First-principles data

Li14Ba8Sr9H48 (Fm-3m)
functional: r²SCAN
volume: 12.5 Å3/atom